- C5FeO5 in C2/c, at 1 GPa: LDA electron effective mass 4.48 electron masses